With r2SCAN + SOC, we obtain for CaB2O4 (space group P63) an electronic band gap at the r2SCAN+SOC level of 6.53 eV.
With r2SCAN + SOC, we obtain for K2Zn(SO4)2 (space group P21/c) an electronic band gap at the r2SCAN+SOC level of 5.43 eV.
With r2SCAN + SOC, we obtain for cubic RbBH₄ (space group No. 216) an electronic band gap at the r2SCAN+SOC level of 6.49 eV.
Calculations on KLiTiF₆ (space group No. 149) with r2SCAN + SOC yield an electronic band gap at the r2SCAN+SOC level of 5.62 eV.